Simulation summary

* bixbyite In2O3 [Ia-3], Mg substitutional on In paired with a Ge substitutional on In, charge +1, spin 1/2, on the In site with 6 O at a mean 2.18 Å and the In site with 6 O at a mean 2.19 Å, about C1 symmetry, nucleus: Mg with 6 O at 2.09 to 2.28 Å, part of the defect, 2.12 Å from the atom with the most spin: PBEsol on HSE06 geometries (remark: a lower, rearranged state exists; the isotropic part lacks core polarization) isotropic ²⁵Mg hyperfine coupling a 3.01 MHz, axial ²⁵Mg hyperfine coupling b (A∥ = a + 2b) -0.13 MHz
* α-Al2O3, Mg substitutional on Al paired with a Mg substitutional on Al, charge 0, spin 1, about Ci symmetry, nucleus: Mg with 6 O at 1.90 to 2.25 Å, part of the defect, 2.01 Å from the atom with the most spin, mean of 2 alike: HSE06 (remark: the isotropic part lacks core polarization) isotropic ²⁵Mg hyperfine coupling a 2.36 MHz, axial ²⁵Mg hyperfine coupling b (A∥ = a + 2b) 0.23 MHz
* wurtzite AlN, N vacancy paired with a Mg substitutional on Al, charge +1, spin 1/2, about Cs symmetry, nucleus: Mg with 3 N at 1.99 to 2.01 Å, part of the defect, 3.33 Å from the atom with the most spin: PBEsol on HSE06 geometries (remark: the isotropic part lacks core polarization) isotropic ²⁵Mg hyperfine coupling a -8.35 MHz, axial ²⁵Mg hyperfine coupling b (A∥ = a + 2b) -1.78 MHz
* diamond (C), Mg on a lattice site paired with B on a lattice site, charge 0, spin 1/2, about Cs symmetry, nucleus: Mg with 11 C at 1.87 to 2.59 Å and 1 B at 1.88 Å, part of the defect, 1.92 Å from the atom with the most spin: r²SCAN on HSE06 geometries (remark: the isotropic part lacks core polarization) isotropic ²⁵Mg hyperfine coupling a 12.5 MHz, axial ²⁵Mg hyperfine coupling b (A∥ = a + 2b) -5.43 MHz
* MgO [Fm-3m], Os substitutional on Mg, charge +3, spin 3/2, about Oh symmetry, nucleus: Mg with 6 O at 2.03 to 2.18 Å, 3.06 Å from the atom with the most spin, mean of 12 alike: r²SCAN on HSE06 geometries (remark: the isotropic part lacks core polarization) isotropic ²⁵Mg hyperfine coupling a -0.73 MHz, axial ²⁵Mg hyperfine coupling b (A∥ = a + 2b) -0.18 MHz
* wurtzite ZnO [P63mc], Cu on Zn's site next to Mg on Zn's site, charge 0, spin 1/2, about C1 symmetry, nucleus: Mg with 4 O at 1.95 to 1.97 Å, part of the defect, 3.24 Å from the atom with the most spin: r²SCAN on HSE06 geometries (remark: the isotropic part lacks core polarization) isotropic ²⁵Mg hyperfine coupling a 0.28 MHz, axial ²⁵Mg hyperfine coupling b (A∥ = a + 2b) -0.12 MHz
* InGaZnO4 [P2/m], W substitutional on In paired with a Mg substitutional on Zn, Ga and Zn ordered in rows, charge +1, spin 1, on the In site with 6 O at a mean 2.19 Å, about C1 symmetry, nucleus: Mg with 5 O at 1.96 to 2.21 Å, part of the defect, 3.57 Å from the atom with the most spin: HSE06 (remark: sensitive to the k-mesh; the isotropic part lacks core polarization) isotropic ²⁵Mg hyperfine coupling a -0.46 MHz, axial ²⁵Mg hyperfine coupling b (A∥ = a + 2b) -0.11 MHz